Calculations on LaPb2TaO6 in C2/m (-1.5% biaxial strain in the (001) plane) with PBEsol yield a directional harmonic mean hole mass ⟨1/mh*⟩⁻¹ of 0.836 mₑ, an E(ε) − E(0) of 3.298 meV/atom and a half-trace of the in-plane stress tensor (compression negative) of -2.244 GPa.
With rev-vdW-DF2, we obtain for h-boron nitride (biaxially strained by -3% in the (0001) plane) (remark: doubtful) a directional harmonic mean hole mass ⟨1/mh*⟩⁻¹ of 0.937 mₑ.
With PBE+D3(BJ), we obtain for defect chalcopyrite mercury selenogallate in I-4, tetragonal a directional harmonic mean hole mass ⟨1/mh*⟩⁻¹ of 0.247 mₑ.
With PBEsol, we obtain for Al4 Ga1 P2 Sb3 in R3m, rhombohedral (remark: doubtful: the gap is so narrow that the bands may be inverted) a directional harmonic mean hole mass ⟨1/mh*⟩⁻¹ of 0.174 mₑ.
Calculations on ScGaSb2 in P3m1 with SCAN (remark: doubtful) yield a directional harmonic mean hole mass ⟨1/mh*⟩⁻¹ of 0.200 mₑ.
Calculations on Hf2 O8 Si1 Ti1 in I-4m2, tetragonal with LAK yield a directional harmonic mean hole mass ⟨1/mh*⟩⁻¹ of 4.645 mₑ.
With r2SCAN+rVV10, we obtain for an isolated sheet of Ge5 Pb3 S3 Se5 a directional harmonic mean hole mass ⟨1/mh*⟩⁻¹ of 0.326 mₑ.
With LDA (VWN), we obtain for Cd1 La2 P2 Te1 in P-6m2, hexagonal a directional harmonic mean hole mass ⟨1/mh*⟩⁻¹ of 0.486 mₑ.